Calculated properties

At the DFT (r2SCAN) level, O-doped Σ3 (112)[1-10] symmetric tilt grain boundary of fcc Ir (0.72 nm² per solute atom) (remark: not checked against measurements) shows a segregation energy to the free surface, referenced to a substitutional solute in bulk Ir, most favourable site on either fracture surface (negative favours segregation) of -4.44 eV.